First-principles data

Within GGA-PBEsol, N₂TaV (space group Imm2) (uniaxial [010] strain of -4.5%) is found to have a V/N of 9.4 A^3/atom.
C₄GeHf₂Si₃ (space group R3m) was studied in DFT-LDA, where its V/N equals 13.3 A^3/atom.
Within DFT-LDA, ordered ZrSi₀.₅Ge₀.₅ (space group Pmn2₁) (-1% biaxial strain parallel to (001)) is found to have a V/N of 17.1 A^3/atom.
Within PET-OMat-S (machine-learned potential), CrTiCN (space group P4/mmm) (-3% uniaxial strain along [100]) (remark: not the ground state) is found to have a V/N of 9.4 A^3/atom.